HfSeTe (#156); PBE+D3(BJ); density of states at the Fermi level 0.236 states/eV per atom; mean Fermi velocity 3.729 10⁵ m/s
beta-PtAl(110) surface, film 8.7 angstroms in thickness; DFT (LDA); density of states within about 0.2 eV of the Fermi level 0.361 states/eV per atom
Al5As2PSb2 (C2); DFT-PBE; mean distance from As to its 4 nearest neighbours 2.499 Å; mean distance from P to its 4 nearest neighbours 2.413 Å
NbGe2 (I4/mmm); DFT-PBE; density of states within about 0.2 eV of the Fermi level 0.304 states/eV per atom; mean Fermi velocity 7.035 10⁵ m/s
aluminium thiophosphate (#82), phosphorus-site germanium (Ge<sub>P</sub>), 12.5% Ge-doped; DFT-r2SCAN; lattice constant a 5.565 Å; lattice constant c 8.824 Å; mean distance from the doped site to its 4 nearest neighbours 2.209 Å; change in volume per atom 0.408 %
titanium monosilicide(100) surface (#65), film 9.0 angstroms in thickness; rVV10 (remark: doubtful: it includes the strain energy of another functional's geometry); surface energy 1.70 J/m2
intermetallic PtNiCu<sub>2</sub> (#8); EAM (force field); bulk modulus 175 GPa
NbSiAs, (100)-oriented slab, ~10 Å thick, outermost As replaced by N; DFT-r2SCAN; density of states within about 0.2 eV of the Fermi level 0.337 states/eV per atom
CsCl-type MgAu(110) surface, film 6.9 angstroms in thickness; DFT-PBE; density of states within about 0.2 eV of the Fermi level 0.414 states/eV per atom
intermetallic Li<sub>2</sub>AuCd (#225), cadmium-site silver (Ag<sub>Cd</sub>), 1 of 8 replaced; AM05 (remark: doubtful: it includes the strain energy of another functional's geometry); substitution energy 0.14 eV
NbFeSb (F-43m), neutral Nb-on-Sb antisite, 24-atom cell, from the pure elements; SevenNet-l3i5 (machine-learned potential); formation energy 2.62 eV
rhodium monosilicide(001) surface (#14), film 7.7 angstroms in thickness; MS2; work function 4.66 eV